Calculated properties

- the gas-phase ion-pair formation e⁻ + BMe2(NMe3) → BMe2⁻ + NMe3⁺ + e⁻: B2GP-PLYP-D3(BJ)//ωB97X-D3(BJ) (remark: not checked against measurements) thermodynamic energy threshold E_thr at 0 K 8.74 eV